First-principles data

compound, symmetry, method, enthalpy of formation [eV atom⁻¹]
In5P2As2Sb, Cm, optPBE-vdW, -0.2